Calculated properties

- Y2SrS4 (space group Pnma), holes: r2SCAN+SOC Seebeck coefficient S at T = 900 K and doping concentration 1e+18 cm⁻³ 680 uV/K, Seebeck coefficient S at T = 900 K and doping concentration 1e+19 cm⁻³ 483 uV/K, Seebeck coefficient S at T = 900 K and doping concentration 1e+20 cm⁻³ 289 uV/K, Seebeck coefficient S at T = 900 K and doping concentration 1e+21 cm⁻³ 127 uV/K